Within r2SCAN+rVV10, antipolar Pbca-ZrO₂ with 6.25% of the host cations replaced by gallium and 1.56% of the oxygen sites left vacant to compensate (zero external stress, random alloy modelled by one Zr₃₀Ga₂O₆₃ SQS) (remark: not checked against measurements) is found to have a ΔE vs. Pca2_1 of 4.5 meV per formula unit.
The reaction O-[C5H13O2Si]* + Hf(MeCp)2Me(OMe) → O-Hf(MeCp)2(OMe)* + [C5H13O2Si]Me* (Hf(MeCp)2Me(OMe) = methoxo(methyl)bis(methylcyclopentadienyl)hafnium) at a full inhibitor layer of trimethoxy(propyl)silane (bound by Si(nPr)(OMe)3 + H* → SiC5H13O2* + CH4O; 2.5 per nm²), less one molecule per cell, on amorphous HfO2 with 6.7 OH per nm² (1.19 nm² cell) was studied in ωB97M-V//r2SCAN+rVV10 (remark: not checked against measurements; a spectator ligand has slipped on or left its metal; one patch of a glass that a learned potential made), where its ΔE_r for forming the adsorbed products from the non-interacting reactants equals -0.15 eV.
Within transition-state theory on r2SCAN+rVV10, the reaction N-AlMeCl* + H → N-AlCl(CH2)* + H2 (hydrogen abstraction by a radical; following N-H* + AlMe2Cl → N-AlMeCl* + CH4; the grafted Al is bonded to one N and one NH2 of the surface) on AlN(10-10), with one NH2 on each top Al and one H on each top N (0.93 nm² cell) (remark: not checked against measurements) is found to have a lg(r/s⁻¹) per vacant site for reaction from the gas phase at 100 °C and 1 Torr of 5.2, a lg(r/s⁻¹) per vacant site for reaction from the gas phase at 200 °C and 1 Torr of 5.2, a lg(r/s⁻¹) per vacant site for reaction from the gas phase at 300 °C and 1 Torr of 5.2, a lg(r/s⁻¹) per vacant site for reaction from the gas phase at 400 °C and 1 Torr of 5.2 and a base-10 log of the elementary-step rate constant, in s⁻¹, from the adsorbed initial state at 100 °C of 11.0.
Within r2SCAN-D4//ωB97X-D3(BJ), gaseous Ir(OAc)2⁻ (singlet, anion of: bis(acetato)iridium) is found to have an E(triplet) − E(singlet) of 0.20 eV.
Within CCSD(T)//PBE0-D3(BJ), the gas-phase reaction SnMe3(NEtMe) → SnMe2(NEtMe) + Me is found to have a BDE_298 of 278.8 kJ/mol.
Within RPBE, a 5-atom Ir cluster on bare β-Mo₂N(001) (unreacted with the surface) (remark: the same calculation in r2SCAN+rVV10 missed its lab check; rests on an intact structure that is metastable against reacting with the surface) is found to have an energy of the heaped or upright form less the flat-lying form of 0.11 eV.
Within r2SCAN + spin-orbit coupling + Boltzmann transport with a constant relaxation time, tetragonal CuHfSi₂ in P4/nmm, No. 129 (r2SCAN-optimized geometry) (remark: the same calculation in r2SCAN missed its lab check on Hall coefficients for a constant mean free path) is found to have a weak-field ordinary Hall coefficient at 295 K with the magnetic field along the a axis of 4.61 ×10⁻¹⁰ m³/C, a low-field ordinary R_H (295 K, H ∥ c) of 0.245 ×10⁻¹⁰ m³/C and a direction-averaged ordinary low-field Hall coefficient R_H at 295 K (negative for electrons) of 3.15 ×10⁻¹⁰ m³/C.
Within r²SCAN, orthorhombic La₄C₂Cl₅ in Immm, No. 71 (crystal structure from r²SCAN, cell edges a, b, c in order of increasing length) (remark: without dispersion, so weakly bound layers or chains may lie too far apart) is found to have a v_F (Fermi-surface average) of 4.34 ×10⁵ m/s.
Within rev-vdW-DF2, the elementary step *PH → *H + *P on the Al/Rh-terminated (110) surface of RhAl (remark: this method missed its lab check) is found to have an E_TS − E_IS, with the adsorbed reactant as initial state of 0.25 eV.
An In atom occupying a Zr lattice site (In_Zr) in orthorhombic ordered Hf₀.₅Zr₀.₅O₂ in Cmmm, No. 65 was studied in r2SCAN with HSE06 band edges + a polaron self-interaction correction (remark: the host's gap may be too narrow; this method missed its lab check), where its (0/−) CTL above the VBM equals 0.63 eV and its (0/−) CTL below the CBM equals 4.67 eV.
Within r2SCAN+rVV10, single Hf atom on a freestanding h-BN sheet, one layer thick, with a divacancy (at the transition state for crossing the sheet) is found to have an energy penalty for distorting the sheet of 1.60 eV.
The reaction MoCl5 → MoCl4* + Cl* at a full inhibitor layer of acetylacetone (enol) (bound by Hacac → C5H7O2* + H*; 2.6 per nm²) on clean (001) surface of C54-TiSi₂ (1.57 nm² supercell) was studied in r2SCAN+rVV10 (remark: not checked against measurements; an unconfirmed saddle; the inhibitors move aside, over an unknown barrier; the slab has a lower form), where its saddle-point energy relative to the isolated reactants equals -2.20 eV and its change in transition-state energy due to the inhibitor (inhibited − uninhibited, most favorable site on each) equals 5.05 eV.
the reaction SiCl2SiCl3* → SiCl3* + SiCl2* on Si-terminated tetragonal MoSi2(112) precovered with 3.2 CH per nm² (surface cell area 1.24 nm²) was studied in r2SCAN+rVV10//rev-vdW-DF2 (remark: the same calculation in rev-vdW-DF2 missed its lab check on clean surfaces' barriers; the surface itself rearranges; the barrier may be too high, as the path starts above the reactants' lowest state), where its reverse activation barrier from the separately adsorbed products equals 1.70 eV.
An In atom (bonded to 5 O at 2.01 to 2.30 Å; 6.2 Å into the amorphous In3GaZn2O8 from the interface) in a stack of amorphous Al2O3 on amorphous In3GaZn2O8 was studied in PBEsol ΔSCF on HSE06 geometries (remark: atoms' shifts narrowly missed their lab check; one small model of the interface), where its In 3d XPS peak shift towards higher binding energy from the average position inside the amorphous In₃GaZn₂O₈ equals 0.19 eV, its initial-state In 3d CLS (vs. a-In₃GaZn₂O₈ interior average) equals 0.22 eV and its screening contribution to the In 3d binding energy shift relative to the average in the amorphous In₃GaZn₂O₈ interior equals -0.03 eV.
Within GGA-PBEsol, disorder due to antisite defects in orthorhombic platinum monosilicide (PtSi) in Pnma, No. 62 (long-range atomic order 0.76, ordered limit 1, random limit 0) (remark: the perfect host distorts too; the lattice partly rebuilt itself on relaxing; a cell changed shape, which a film might not allow) is found to have a closest Pt···Pt contact of 2.60 angstrom, a minimum Pt–Si nearest-neighbor distance of 2.27 angstrom and a closest Si···Si contact of 2.26 angstrom.
The reaction HCl(g) → Cl(surface) + 1/2 H2(g) on Mo(110), with half a layer of O in threefold hollows (2×1), after adsorbing 3.6 Cl per nm² (1.12 nm² cell) was studied in rev-vdW-DF2//r2SCAN+rVV10 (remark: r2SCAN+rVV10 missed its lab check; a rebuilt layer, which a real surface needn't reach), where its mean reaction energy between zero coverage and this coverage equals -1.57 eV.
Within r2SCAN + T-matrix, a C atom occupying an In lattice site (C_In) in indium monoarsenide (InAs) (charge state +1) (remark: not checked against measurements; the defect's scattering is probably a little low; a weak resonance can come from the cell's size; the host's gap nearly or wholly closes in this functional) is found to have a frequency of resonant phonon scattering of 2.6 THz.
Within HSE, orthorhombic elemental gallium (Ga) in Cmcm, No. 63 (remark: not checked against measurements; the lattice has imaginary phonons at 295 K in one or more functionals) is found to have a combined area of the spin-up and spin-down Fermi surfaces of 43.2 Å⁻², a v_F (Fermi-surface average) of 18.0 ×10⁵ m/s and a density of states at the Fermi level of 0.290 states/(eV atom).
Within r2SCAN+rVV10//rev-vdW-DF2, NH₂NH on the mixed nitrogen/titanium-terminated TiN (100) surface (remark: the same calculation in rev-vdW-DF2 missed its lab check) is found to have a formation energy ΔE_f with respect to gaseous NH₃ and H₂ of 0.93 eV.
Within LAK on r2SCAN geometries, an O atom (bonded to 3 In and 1 Zn; 3.40 Å from the defect) at interstitial H (charge -1; as a hydroxyl; nearest metals Zn at 2.4 Å, Zn at 2.5 Å, Zn at 2.5 Å, Ga at 2.7 Å and In at 2.8 Å) in amorphous mixed oxide of indium, gallium and zinc in the atomic proportions 5:1:6 (remark: such values missed their lab check; a learned potential made the glass; it may ionize in a larger cell; metals trap two of the electrons, and in HSE06 such forms are almost never as stable as charge +1; includes a lasting rearrangement of the glass) is found to have a C_Q (e²qQ/h) of ¹⁷O of 2.66 MHz.
Within transition-state theory on r2SCAN+rVV10, diethyl sulfide adsorbed on bare Cu(111) (0.88 nm² cell) is found to have an activation energy for molecular desorption from the Arrhenius equation at 250 °C of 1.17 eV, a log₁₀ of the Arrhenius prefactor for desorption of the intact molecule, in s⁻¹, at 250 °C of 16.6, a base-10 logarithm of the rate constant for desorption of the intact molecule in s⁻¹ at 150 °C of 2.6, a base-10 logarithm of the rate constant for desorption of the intact molecule in s⁻¹ at 250 °C of 5.3, a base-10 logarithm of the rate constant for desorption of the intact molecule in s⁻¹ at 350 °C of 7.1 and a base-10 logarithm of the rate constant for desorption of the intact molecule in s⁻¹ at 450 °C of 8.4.
A Hf atom (in Br2Hf; bonded to 2 Br, and to 2 O of the surface) of the adsorbed product of the step O-H* + O-HfBr3* → (O)2HfBr2* + HBr (earlier: HfBr4 binds at O-H and loses Br as HBr) on amorphous SiO2 with 4.1 OH per nm² (coverage 0.69 per nm²) was studied in HSE06 ΔSCF on r2SCAN+rVV10 geometries (remark: not checked against measurements; one small patch, and a learned potential made the glass; the surface is metastable, as it has a lower form; the product may have lower forms; less sure for a transition metal in a compound), where its Hf 4f7/2 XPS peak shift in binding energy, referenced to Hf with 4 bonded Br neighbours in HfBr₄ vapour equals -0.69 eV.
Within r2SCAN+rVV10//rev-vdW-DF2, CH₃OH adspecies on the Si-terminated (011) surface of IrSi (cell axes b < a < c) (remark: the same calculation in rev-vdW-DF2 missed its lab check) is found to have an E_ads (negative if bound) of -1.19 eV and a reaction energy to form it from the gases CH₄, H₂O and H₂ of 0.08 eV.
An O atom (bonded to 1 Ga and 3 Zn; 3.10 Å from the defect) at an O vacancy (charge 0; the missing O was bonded to 2 In, 1 Ga and 1 Zn; nearest metals Ga at 1.4 Å, In at 2.0 Å, Zn at 2.5 Å, In at 2.7 Å and Zn at 3.2 Å) in amorphous InGaZnO4 was studied in r²SCAN (remark: such values missed their lab check; a learned potential made the glass), where its C_Q (e²qQ/h) of ¹⁷O equals -4.04 MHz and its electric-field-gradient (EFG) asymmetry η equals 0.18.
Within CCSD(T)//ωB97X-D3(BJ), the appearance of F⁺ from gaseous TaOF under electron impact (co-products: TaO + 2 e⁻) (remark: not checked against measurements) is found to have a 0 K thermochemical threshold energy of 23.17 eV.
co-substituted layered hexagonal Al₀.₆₇Sc₀.₃₃N (no buckling allowed) with Ti at a cation fraction of 4.17% and C at an anion fraction of 4.17% (zero external stress, random alloy modelled by one Al₃₀Sc₁₆Ti₂C₂N₄₆ SQS) was studied in r2SCAN+rVV10, where its mean q_B(Al) equals 2.51 e, its mean q_B(Sc) equals 1.87 e, its mean q_B(Ti) equals 1.96 e, its mean q_B(N) equals -2.27 e and its mean q_B(C) equals -2.34 e.
Within scalar-relativistic ωB97M-V, an isolated Kr⁰–Pt⁰ atom pair (head-on approach along the lowest potential curve found, at the stated c.m. energy) (remark: not checked against measurements) is found to have a closest-approach distance at 300 eV of 0.945 angstrom, a closest-approach distance at 1000 eV of 0.701 angstrom and a closest-approach distance at 3000 eV of 0.514 angstrom.
Interstitial Cl in Ni3Al in Pm-3m (under 1 bar of Cl2, if no compound forms) was studied in r²SCAN (remark: not checked against measurements; run without spin, though r2SCAN would give the crystal moments; the small cell strains the interstitial, raising its energy), where its common logarithm of the equilibrium Cl-to-host atom ratio in solid solution at 100 °C equals -60.6, its common logarithm of the equilibrium Cl-to-host atom ratio in solid solution at 400 °C equals -35.6 and its common logarithm of the equilibrium Cl-to-host atom ratio in solid solution at 800 °C equals -24.0.
The reaction Si-CH3 + HCl → Si-Cl + CH4 of one molecule with one Si-CH3 bond in amorphous SiCN:H dielectric whose H atomic fraction is 39% (represented by Si₃₆N₂₂C₂₈H₅₄) (initial state with the molecule next to the bond, one site chosen for a low-lying TS, bond length 1.87 Å, attacked Si neighbors: 1 N + 3 C, leaving C neighbors: 3 H + 1 Si, angles to the bond: 111°, 111°, 112°) was studied in r2SCAN+rVV10 (remark: the glass is a bond-switching model), where its d(Si–C) between the attacked and leaving atoms equals 1.88 angstrom, its internuclear distance r between the attacked silicon and the chlorine of the attacking molecule equals 4.38 angstrom, its distance of the transferred hydrogen atom from the molecule's chlorine atom equals 1.28 angstrom and its r(leaving C···transferred H) equals 2.75 angstrom.
[Mn(OH)₄(H₂O)₂]− in water (octahedral, S = 2) was studied in ωB97M-V/SMD//B3LYP-D4 with no outer waters (remark: a structure keeps a stray imaginary mode), where its HOMO energy equals -9.580 eV, its energy of the lowest unoccupied molecular orbital (which may be diffuse) equals 0.712 eV, its solvation free energy (continuum model) equals -362.9 kJ/mol and its dipole moment about the center of mass equals 0.19 D.
Within LDA on r2SCAN+rVV10 geometries, a vacancy of Li at the 180° domain wall on (11-20) in R3c LiNbO3 (Y wall, q = -1, defect at rhombohedral fractional coordinates (0.25, 0.25, 0.25) of the non-polar parent, wall area per defect 82 Å²) (remark: not checked against measurements) is found to have a DW migration barrier, defect-free, same wall area of 0.141 eV.
An O vacancy (charge +1; the missing O was bonded to 1 Ga and 3 Zn; nearest metals Ga at 1.6 Å, Zn at 2.0 Å, Zn at 2.1 Å, Zn at 2.3 Å and Zn at 3.3 Å) in amorphous In-Ga-Zn oxide (In:Ga:Zn = 1:1:2) was studied in HSE06 on r2SCAN geometries (remark: not checked against measurements; a learned potential made the glass; this form is never the stable one in HSE06), where its second-moment width √M_2 of the full In, Ga and H ESR hyperfine envelope equals 49.6 mT, its RMS field spread σ_B of the whole In, Ga and H EPR hyperfine pattern about its center of gravity (largest single-nucleus contribution excluded) equals 7.9 mT and its unpaired-spin participation ratio relative to the cell size (about 160 atoms) equals 0.051.